Calculated properties

formula & symmetry & case & theory & remark & result \\
\hline
AlB2 & P6/mmm & - & TPSS & - & density of states N(E) averaged over approximately EF ± 0.4 eV 0.138 states/eV per atom \\
Y8SiSe3S4 & R-3m & neutral vacant S site (Va_S) (site 1 of 2), 32 atoms per supercell & r2SCAN meta-GGA & - & density of states N(E) averaged over approximately EF ± 0.4 eV 0.381 states/eV per atom \\
Pt3TaTeSe7 & - & sheet & HSE06 hybrid DFT & - & density of states N(E) averaged over approximately EF ± 0.4 eV 0.294 states/eV per atom \\
Ra2VNbO6 & I4/mmm & - & SOGGA & not the ground state & density of states N(E) averaged over approximately EF ± 0.4 eV 0.327 states/eV per atom; spin polarization near EF 64.46 %; largest local magnetic moment (spin contribution) 1.509 Bohr magnetons \\
MnFe2Ni2 & P4/mmm & - & DFT (PBEsol) & doubtful: it relaxed to a cell whose proportions differ from the given one's by over 8% & density of states N(E) averaged over approximately EF ± 0.4 eV 1.111 states/eV per atom; spin polarization near EF 3.72 %; largest local magnetic moment (spin contribution) 2.505 Bohr magnetons \\
Hf2IrAl8 & P4/mmm & - & DFT-LDA & - & density of states N(E) averaged over approximately EF ± 0.4 eV 0.366 states/eV per atom \\
ZrCuGeAs & P4/nmm & Si substituting for Ge, 25% Si & r²SCAN+D3(BJ) & - & density of states N(E) averaged over approximately EF ± 0.4 eV 0.190 states/eV per atom \\
Y4Zn3Ga & R-3m & - & r2SCAN meta-GGA & - & density of states N(E) averaged over approximately EF ± 0.4 eV 0.690 states/eV per atom \\
V3GaN & Cmcm & neutral vacant N site (Va_N), 30 atoms per supercell & HSE06 hybrid DFT & - & density of states N(E) averaged over approximately EF ± 0.4 eV 0.461 states/eV per atom \\
Ti2V2W3 & R-3m & neutral vacant Ti site (Va_Ti), 28 atoms per supercell & DFT (PBEsol) & - & density of states N(E) averaged over approximately EF ± 0.4 eV 1.235 states/eV per atom \\
GaAl2C & P63/mmc & Cd substituting for Al, 1 in 36 & HISS & - & density of states N(E) averaged over approximately EF ± 0.4 eV 0.151 states/eV per atom \\
Au3Ag2In4 & P3m1 & - & HSE06 hybrid DFT & - & density of states N(E) averaged over approximately EF ± 0.4 eV 0.303 states/eV per atom \\